Calculated properties

[rev-vdW-DF2] RuH(PF3)3 adsorbed on the Ru(0001) surface (remark: some starts fell apart, so it may be short-lived): shortest bond from adsorbate Ru to surface Ru = 2.65 Å, shortest bond from adsorbate H to surface Ru = 1.96 Å, longest Ru-P bond length within the adsorbate = 2.21 Å, longest F-P bond length within the adsorbate = 1.59 Å, Ru-H bond length within the adsorbate = 1.93 Å